DFT results

With harmonic transition-state theory on rev-vdW-DF2, we obtain for Al(CH<sub>3</sub>)<sub>3</sub>(a) → Al(CH<sub>3</sub>)<sub>2</sub>(a) + CH<sub>3</sub>(a) on aluminum-precovered ruthenium (0001) at 13.8 Al nm⁻² (slab cell with a surface area of 1.02 nm²) (remark: this method missed its lab check on clean surfaces' barriers; an adsorbed state may be short-lived; the surface itself rearranges; may be too fast, as any rise to the separated fragments isn't counted) a log10 of the forward rate coefficient in s⁻¹ at 200 °C of 11.8, a log10 of the forward rate coefficient in s⁻¹ at 300 °C of 12.1 and a log10 of the forward rate coefficient in s⁻¹ at 400 °C of 12.2. Calculations on electron-impact ion-pair formation from gas-phase SiFClBrI giving SiClBrI⁺ and F⁻ with r²SCAN-D4//ωB97X-D3(BJ) (remark: not checked against measurements) yield a thermochemical threshold at 0 K of 10.55 eV. Calculations on P on Si's site next to interstitial H in beta-Si3N4 (P63/m) (charge -1, spin 1/2, about C1 symmetry, nucleus: P with 2 N at 1.74 to 1.76 Å, part of the defect and with the most spin) with PBEsol on HSE06 geometries (remark: this charge is never the stable one) yield a local spin population from Voronoi analysis of 0.547 electrons. With ωB97X-D3(BJ), we obtain for the transition structure for gas-phase silyl-group transfer between TaBr<sub>5</sub> and SiH<sub>4</sub> to form Ta(SiH<sub>3</sub>)Br<sub>4</sub> and HBr (S = 0 pathway) a length of the forming H–Br bond of 1.46 Å and a H–Br Mayer bond order (forming bond) of 0.80. Calculations on the elementary step Ti(C<sub>2</sub>H<sub>5</sub>)(CH<sub>3</sub>)Cl<sub>2</sub>* → Ti(CH<sub>3</sub>)Cl<sub>2</sub>* + C<sub>2</sub>H<sub>5</sub>* on Al-terminated γ-phase TiAl(110) with rev-vdW-DF2 (remark: this method puts whole depositions too far uphill) yield a reaction energy E<sub>rxn</sub>, non-interacting separate adsorbates of 0.34 eV. With ωB97X-D3(BJ), we obtain for gaseous Ni(vtms)(CO)2⁻ (doublet, anion of: dicarbonyl(vinyltrimethylsilane)nickel) a lowest integrated Hirshfeld spin density on a single carbonyl ligand of 0.30 and a max Hirshfeld ρ<sub>spin</sub> on one CO ligand of 0.34. Calculations on the reaction MoCl5 → MoCl4* + Cl* at a full inhibitor layer of butylamine (bound by BuNH2 → C4H10N* + ½ H2; 6.1 per nm²), less one molecule per cell, on clean (110) surface of tungsten (1.48 nm² surface unit cell, gas-phase pressure of 10 Pa) with transition-state theory on optB88-vdW//r²SCAN+rVV10 (remark: not checked against measurements; from a constrained structure, not a true saddle; other bonds change too; the adsorbed precursor is ionized, so this holds only at about one per cell; the inhibitors move aside, over an unknown barrier; the top may be a constrained point on the way into the layer; with estimated vibrations) yield a log10 of the rate constant from the adsorbed state in s⁻¹ at 400 °C of 3.5. With B3LYP-D4/C-PCM, we obtain for the intermediate in the aqueous cleavage of the B-O bond of [BF2(OH)-OH]⁻ by HF (3 further explicit waters, etchant at 1 mol/L, dissociative path; at this point: with the bond broken and nothing in its place) a boron–oxygen separation along the bond to the leaving group of 2.501 Å. Calculations on the sixth intermediate in the aqueous cleavage of the Si-N bond of Si(NH2)2F-NH2 (a cluster model of silicon nitride) by acid hydrolysis with H3O⁺ (3 further explicit waters, etchant at 1 mol/L, associative path; at this point: adduct) with B3LYP-D4/C-PCM yield a silicon–nitrogen separation along the bond to the leaving group of 1.950 Å. With LC-ωPBE-D3(BJ)/SMD//B3LYP-D4, we obtain for the aqueous cleavage of the Si-N bond of Si(OH)2-NH in the ring Si(OH)2NH(SiH2NH) (a cluster model of silicon nitride) by water (3 further explicit waters, in pure water, associative path) (remark: this method missed its lab check; in ωB97M-V/SMD it lies below a neighboring minimum, so is no barrier from that side) a Gibbs free energy of TS2 (Si–N bond cleavage with 3 H transfers) relative to the separated reactants at 25 °C of 31.5 kJ mol⁻¹. With rev-vdW-DF2, we obtain for CH<sub>3</sub>F on Al-terminated RuAl(100) (remark: this method missed its lab check on binding energies) a free energy of adsorption with harmonic vibrational contributions at 200 °C and 10 Pa of 0.74 eV, a free energy of adsorption with harmonic vibrational contributions at 300 °C and 10 Pa of 0.94 eV and a free energy of adsorption with harmonic vibrational contributions at 400 °C and 10 Pa of 1.14 eV. With r²SCAN+rVV10, we obtain for antipolar orthorhombic (Pbca) ZrO<sub>2</sub> doped with 6.25 cat.% Ce (ε<sub>xx</sub> = ε<sub>yy</sub> = -2% referred to the polar phase's (001) plane, this phase's own lowest-energy orientation, one SQS realization, Zr<sub>30</sub>Ce<sub>2</sub>O<sub>64</sub>) an ECN of Ce of 6.8, a mean interatomic distance from Ce to its bonded neighbors of 2.265 Å, an ECN of Zr of 6.8, a mean interatomic distance from Zr to its bonded neighbors of 2.152 Å, an ECN of O of 3.4 and a mean interatomic distance from O to its bonded neighbors of 2.155 Å.